Simulation summary

Q: What does r²SCAN give for Pd substituting for Rh in MgRh2Pt (space group P4/mmm) (1 in 16)?
A: The lattice constant a is 3.873 Å, the lattice constant c is 3.880 Å, the mean distance from the doped site to its 12 nearest neighbours is 2.754 Å and the change in volume per atom is 0.258 %.